Calculated properties

Calculations on scheelite-type thallium pertechnetate with DD-r2SCANH with spin-orbit coupling yield a calculated energy band gap of 3.5 eV.
Calculations on PbBrCl3 (P-1) (gap: HSE06, wavelength: 589, thickness: 500) with an independent-particle absorption spectrum (r2SCAN+rVV10, shifted to HSE06's gap) yield a calculated optical absorption edge minus bandgap of 0.44 eV, an index of refraction at 589 nm of 2.25 and a birefringence Δn at 589 nm of 0.782.